Computed values

r²SCAN gives Mn3Be2Si4 (space group C2/c) a principal EFG component V$_{zz}$ at the Be site of -0.31 ×10²¹ V/m², an EFG asymmetry parameter η at the Be site of 0.57, an absolute value of eQV_zz/h at the beryllium nucleus of 0.402 MHz and a highest-frequency Be NQR line of 0.212 MHz.